Computed values

## Ca2RhNbO6 [P2_1/c]
r2SCAN meta-GGA results
electronic permittivity by r2SCAN: 7.51

## V2O3F [Imma]
r2SCAN+U+rVV10 results
lead of parallel spins over the best other order: 20 meV per magnetic atom

## CaFe2O4 [Pna21]
r2SCAN+U results
density: 3.38 g/cm³
measured: CaFe2O4 (Pnma): density 4.68 g/cm³

## Pb(OH)2 (lead(II) hydroxide) [P2_1]
r2SCAN+rVV10 results
energy of formation: -1.11 eV per atom
measured: Pb(OH)2 (phase not stated): formation enthalpy -1.069 eV/atom (298 K)